Simulation summary

* scandium indium sulfide ScInS3 (P21/m), +1.5% uniaxial strain along [010]: mBEEF calculated direct gap Eg,dir 2.346 eV
* ordered CGe0.5Si4.5 (P3m1): PET-MAD-S 1.6 (machine-learned potential) K0 102 GPa
* MoRuRhPt intermetallic (Pmmm): PBEsol near-Fermi-level density of states (DOS, window half-width ≈ 0.2 eV) 0.946 states/eV per atom, Fermi-surface average of vF 3.997 10⁵ m/s, Voigt–Reuss–Hill shear modulus 176.3 GPa, Young's modulus E in the Hill approximation 445.7 GPa, unscreened plasma energy averaged over polarisation directions 6.028 eV, (ρλ)_avg over directions 6.798 10⁻¹⁶ Ω m²
* Zr4FeNi (P4/mmm): PBEsol lowest zone-center optical phonon frequency (negative if imaginary) 55.18 cm⁻¹